DFT results

MnTeSe4 in C2/m | r2SCAN+rVV10 | bulk modulus 34 GPa
Ge3NiSm in Cmmm | r2SCAN | bulk modulus 105 GPa
SrCa2Se3 in P-3m1 | r2SCAN+rVV10 | bulk modulus 51 GPa
Pd2SrZn3 in P6/mmm | r2SCAN | bulk modulus 89 GPa
scheelite-type CrO4Sr | r2SCAN | bulk modulus 77 GPa
Co3Sn7 in Im-3m | r2SCAN | bulk modulus 104 GPa
Ni2Si in P-62m | r2SCAN | bulk modulus 216 GPa; vs observed: Ni2Si (Pbnm, Pnma): bulk modulus = 147 GPa (third-order Birch-Murnaghan fit to 75 GPa, X-ray diffraction)
Mg6Sn3Sr2 in P-62m | r2SCAN | bulk modulus 38 GPa